- Pt2Hf2S3Se5, neutral Se vacancy (site 3 of 3) in a sheet, 36-atom cell: hybrid DFT (HSE06) (remark: doubtful) valence band maximum below the vacuum level 6.09 eV